Calculated properties

rev-vdW-DF2 gives SiCl3N(CH3)2* → SiCl2N(CH3)2* + Cl* on the Si-terminated tetragonal WSi2(112) surface (remark: this method missed its lab check) a reaction barrier measured from the adsorbed reactant of 0.65 eV and an apparent activation barrier, referenced to the gas-phase reactant of -0.33 eV. DD-PBE0 on HSE06 geometries gives Cu on Hf's site in HfZrO4 (Pc) (polar orthorhombic phase, Hf and Zr in alternate (001) planes, charge 0, spin 3/2, about C1 symmetry, nucleus: Cu with 6 O at 1.96 to 2.17 Å, part of the defect and with the most spin) (remark: transition-metal guests' couplings missed their lab check; a lower, rearranged state exists; much of the isotropic part may be the PAW potential's error; the orbital term is left out, and may be large) a ⁶³Cu isotropic hyperfine constant of -198 MHz. PBEsol ΔSCF on r²SCAN+rVV10 geometries predicts that a surface O atom (bonded to 4 Hf; 2.2 Å below the surface's top heavy atom; one of 6 alike) of HfO2(-111) (monoclinic, clean surface) (remark: its lab check passed, but had no case like this) has an O 1s binding energy (referenced to the vacuum level, calibrated to one measured line) of 535.54 eV and an O 1s relative binding energy (substrate line set to zero) of -0.11 eV. r2SCAN meta-GGA predicts that a Ga atom (bonded to 4 O; 3.61 Å from the defect) at an O vacancy holding one H (charge +1; as H on metal; the missing O was bonded to 3 Ga; nearest metals Ga at 1.8 Å, Ga at 1.9 Å, Ga at 2.4 Å, Ga at 3.3 Å and Ga at 3.6 Å) in amorphous Ga2O3 (remark: not checked against measurements; a learned potential made the glass; without the cell's charged background, about 0.2 eV higher per unit of positive charge; with the core hole its sign may differ) has a ΔEB(Ga 1s, initial state) with respect to the pristine-film Ga average of -0.33 eV and an initial-state gallium 1s core-electron binding energy minus that of the same atom without the defect of 0.34 eV. r2SCAN meta-GGA predicts that a Zn atom (bonded to 5 O; 3.33 Å from the defect) at an O vacancy holding one H (charge -1; as H on metal; the missing O was bonded to 1 In, 1 Ga and 2 Zn; nearest metals Zn at 1.7 Å, Zn at 1.8 Å, Ga at 1.8 Å, In at 2.6 Å and Zn at 3.3 Å) in a-InGaZnO4 cooled at a rate of 270 × 10¹² K/s (remark: not checked against measurements; a learned potential made the glass; it may ionize in a larger cell; metals trap two of the electrons, and in HSE06 such forms are almost never as stable as charge +1; without the cell's charged background, about 0.2 eV higher per unit of positive charge; with the core hole its sign may differ) has a ΔEB(Zn 1s, initial state) with respect to the pristine-film Zn average of -0.46 eV and an initial-state zinc 1s core-electron binding energy minus that of the same atom without the defect of -0.11 eV. scalar-relativistic r²SCAN predicts that an isolated neutral Pd–Hg atom pair (lowest electronic state found, positive if the Hg end is positive) has a μ(R = 0.9 Å) of 1.37 D, a μ(R = 1 Å) of -0.83 D, a μ(R = 1.1 Å) of -0.99 D, a μ(R = 1.2 Å) of -0.80 D, a μ(R = 1.3 Å) of 1.03 D and a μ(R = 1.4 Å) of 0.91 D. PBE0-D3(BJ) predicts that gaseous Li(OEt) has a Li-O bond length (central atom to ligand) of 1.583 Å, a q_IAO of the central Li of 0.93 e and a net atomic charge of the central lithium atom by Bader partitioning of 0.91 e. r2SCAN meta-GGA gives the I1 stacking fault on (0001) in Re (P63/mmc) (under 3% compressive strain along the plane's normal, counting the work against that constant stress) (remark: not checked against measurements) a fault energy per unit area of 45.1 mJ/m². HSE06 ΔSCF on HSE06+D3(BJ) geometries gives an O atom (bonded to 3 Hf at 2.03 to 2.26 Å; 4.9 Å into the amorphous HfO2 from the interface) in a stack of a-HfO2 on monolayer WSe2 (remark: atoms' shifts narrowly missed their lab check; one small model of the interface) an O 1s chemical shift from the average binding energy in the bulk-like region of the amorphous HfO2 of -0.30 eV. PBE0-D3(BJ)//ωB97X-D3(BJ) gives the gas-phase dissociative electron attachment e⁻ + GaHMe → GaH⁻ + CH3 (remark: not checked against measurements) an Eth (thermochemical, 0 K) of 1.32 eV. r²SCAN+rVV10//rev-vdW-DF2 predicts that SiH2F adsorbed on the Si-terminated TaSi2(10-12) surface (remark: the same calculation in rev-vdW-DF2 missed its lab check) has a formation energy (gas-phase references: HF, SiH4, H2) of -2.12 eV. scalar-relativistic r²SCAN gives an isolated neutral Ca–Tl atom pair (lowest electronic state found, relative to the separate atoms) (remark: not checked against measurements; lacks spin-orbit coupling, which matters here) an E_int at R = 1 Å of 181.9 eV, an E_int at R = 1.1 Å of 121.5 eV, an E_int at R = 1.2 Å of 82.60 eV, an E_int at R = 1.3 Å of 56.88 eV, an E_int at R = 1.4 Å of 39.52 eV and an E_int at R = 1.5 Å of 27.52 eV. r²SCAN+rVV10//rev-vdW-DF2 gives the fragmentation of adsorbed AlH(CH3)2I into AlH(CH3)I and CH3 adspecies on Al-terminated Al3Ti(110) (remark: this method puts whole depositions too far uphill; a bond is so stretched that an adsorbate may be little more than its pieces) a reaction energy with each species adsorbed separately of -0.02 eV. r2SCAN meta-GGA gives an In atom (bonded to 5 O at 2.13 to 2.34 Å) in amorphous indium-gallium oxide (1:1 In:Ga) (defect-free, quenched sample 3) (remark: such values missed their lab check, which had only other elements; a learned potential made the glass) a ¹¹⁵In quadrupolar coupling constant C_Q of 286 MHz and a ηQ of 0.62. rev-vdW-DF2 on r²SCAN+rVV10 geometries predicts that the reaction Si-O + H2 → Si-H + H-O of one molecule with one Si-O bond in amorphous organosilica (SiCOH) with a quarter of its siloxane linkages replaced by Si-CH2-Si (represented by Si32C16O48H32) (at one 1.63 Å bond picked for a low transition state, with the attacked Si bonded to 3 O and 1 C, and the leaving O to 2 Si at an angle of 127° to the bond) (remark: not checked against measurements; the glass is a bond-switching model) has a ΔE(free molecule + empty glass → pre-reaction complex) of -0.06 eV. scalar-relativistic r²SCAN gives an isolated neutral In–Hg atom pair (lowest electronic state found, spin-unrestricted) a S² expectation value at an internuclear distance of 0.4 Å of 0.76, a S² expectation value at an internuclear distance of 0.45 Å of 0.75, a S² expectation value at an internuclear distance of 0.5 Å of 0.76, a S² expectation value at an internuclear distance of 0.6 Å of 1.76, a S² expectation value at an internuclear distance of 0.7 Å of 0.75 and a S² expectation value at an internuclear distance of 0.8 Å of 0.75. r²SCAN-D4/SMD//B3LYP-D4 predicts that the aqueous reaction of NH3 with Si(NH2)3–N(SiH3)2 (a molecular model of silicon nitride) to cleave the Si–N linkage (3 further explicit waters, etchant at 1 mol/L, associative path) (remark: this method missed its lab check; in ωB97M-V/SMD it lies below a neighboring minimum, so is no barrier from that side) has a relative free energy of TS2 at 25 °C (Si-N bond formation, separated reactants taken as zero) of 63.1 kJ/mol. optB88-vdW//rev-vdW-DF2 predicts that SiCl3OCH3 adsorbed on the Si-terminated NbSi2(10-12) surface (remark: the same calculation in rev-vdW-DF2 missed its lab check on binding energies) has a ΔG of adsorption at 200 °C and a pressure of 10 Pa, harmonic adsorbate model of 0.66 eV, a ΔG of adsorption at 300 °C and a pressure of 10 Pa, harmonic adsorbate model of 0.92 eV and a ΔG of adsorption at 400 °C and a pressure of 10 Pa, harmonic adsorbate model of 1.17 eV. PBE0-D3(BJ)//ωB97X-D3(BJ) predicts that the gas-phase dissociative ionization e⁻ + GeF4(NCMe) → GeF3(NCMe) + F⁺ + 2 e⁻ (NCMe: acetonitrile) (remark: not checked against measurements) has an Eth (thermochemical, 0 K) of 22.49 eV. one-shot HSE06 on r²SCAN+rVV10 orbitals and geometries predicts that a free-standing (112) slab of tetragonal (P42/nmc) ZrO2 with 8 cation layers (indexed on a 3.6 × 3.6 × 5.2 Å cell, with 3 HF taken up on each face per 37 Å² cell) (remark: this method missed its lab check; it may have no barrier to the lower form; sensitive to the arrangement of H; only metastable; the k-mesh can miss a band edge) has a bulk-referenced ionization potential (average of the two surfaces) of 8.71 eV. DD-r²SCAN gives interstitial Os (Os_i) in Si-I (in its lowest form at each charge) a charge-state +2 relaxation volume, Fermi level pinned to the valence band edge of 2.3 Å^3, a V_rel (q = +2, EF = CBM) of -3.1 Å^3, a slope of defect formation energy vs. (001) biaxial tensile strain, charge state +2, Fermi level at VBM of -18 meV/% and a dE_f/dε (uniaxial stress ∥ [110], tensile ε > 0, q = +2, EF = E_VBM) of -8 meV/%. B2GP-PLYP-D3(BJ)//ωB97X-D3(BJ) predicts that the vapor-phase elimination of atomic Cl from AsCl2(NCO) to give AsCl(NCO) (remark: not checked against measurements) has a bond dissociation energy D_0 of 3.13 eV. BEEF-vdW on rev-vdW-DF2 geometries gives an ordered monolayer of the thiol C4H10S (R-SH → RS* + ½ H2, R = butyl) on bare Cu(111) (3.64 molecules per nm², 1 per cell) (remark: not checked against measurements) a work function Φ of the uncoated substrate of 4.98 eV. r²SCAN+rVV10 gives In- and Ta-codoped o-ZrO2 (Pca2₁), In at 3.12% and Ta at 3.12% of the cation sublattice (stress-free, one quasi-random Zr30InTaO64 cell, lowest unconstrained path found for polarization reversal in 32 formula units) (remark: not checked against measurements) a ferroelectric switching energy barrier of 38.1 meV per formula unit.